Computed values

Cu5AlS4 (I-4) was studied in r2SCAN meta-GGA, where its net spin moment equals 0.00 μB per atom. Zr2VW2ReO16 (Pm) was studied in r2SCAN+rVV10, where its elastic shear modulus equals 30 GPa and its E-modulus equals 69 GPa. Within r2SCAN meta-GGA, a (001)-oriented surface of BaFeO3 (I4/mmm) is found to have a surface energy of 1.07 J/m². Within r2SCAN meta-GGA, Sc3GeN3 (P4/mmm) is found to have a bulk elastic modulus of 139 GPa.